- Ti4NiBi2 (space group I4/mcm), (100) surface, 10.5 Å film: PBEsol work function 4.18 eV
- trigonal Pt-Ni-Cu compound Pt2NiCu9 (space group #164), (0001) facet, film thickness 12.5 Å: PBEsol (remark: doubtful: the k-mesh, or the interpolation on it, may be too coarse) work function 5.04 eV
- tetragonal zirconium indium telluride (ZrInTe) (space group #139), (100) facet, film thickness 4.0 Å: GAM work function 4.00 eV
- Rh-Cu compound RhCu5, (010)-oriented slab, ~7 Å thick, outermost Cu replaced by Pt: HSE12s work function 5.55 eV